hexagonal Ho2RhSi3 in P63/mmc by DFT-r2SCAN → formation energy from the elements -1.01 eV per atom